{"formula": "Cs2PaF7", "sg": "C2/c", "case": "(10-1) surface, ending in F over Cs, from the bulk band edges", "xc": "r2SCAN", "IP [eV]": 7.66}